Calculated properties

At the GGA-PBEsol level, a Ni<sub>2</sub>SrGe<sub>2</sub>(100) slab (space group I4/mmm, tetragonal) (12.4 Å film) shows a surface energy of 1.2 J/m2. At the r2SCAN+rVV10 level, MnLi<sub>6</sub>Cl<sub>8</sub> (space group Fm-3m, cubic) (remark: doubtful) shows an orientationally averaged effective hole mass (harmonic average) of 1.913 m₀. According to GGA-PBEsol, a Ta<sub>2</sub>HfSi<sub>6</sub>(001) slab (space group C222, orthorhombic) (13.3 Å film) has a surface energy of 2.6 J/m2. At the GGA-PBE level, BaWO<sub>4</sub> (barium tungstate) (space group I4<sub>1</sub>/amd, tetragonal) shows a formation enthalpy of -2.7 eV/atom. Measurements on BaWO4 (I41/a) find a formation enthalpy of -402 kcal/mol (298 K). At the GGA-PBEsol level, In3GaPSbAs2 (space group Pm) shows a highest Gamma-point phonon wavenumber of the calculated cell of 308.7 1/cm and a mixing enthalpy with respect to Pmm2 In<sub>3</sub>GaPAs<sub>3</sub> and Pmm2 In<sub>3</sub>GaPSb<sub>3</sub> of 12.84 meV atom⁻¹. At the PBE+D3(BJ) level, a 2D sheet of ZrTe<sub>2</sub> (zirconium ditelluride) (space group P-3m1, trigonal) (3 layers) shows an energy of cleavage of 0.6 J/m2. At the PBE0@PBE level, a monoclinic gallium(III) sulfide(010) slab (12.6 Å film) shows a theoretical E<sub>g</sub> (direct) of 3.834 eV. Experiment gives bulk Ga2S3 (Cc) a band gap of 3.4 eV. At the DFT-LDA level, a CuCoAl<sub>2</sub>(110) slab (space group P4/mmm, tetragonal) (4.0 Å film) shows a DOS within ~0.2 eV of E<sub>F</sub> of 0.845 states/eV per atom.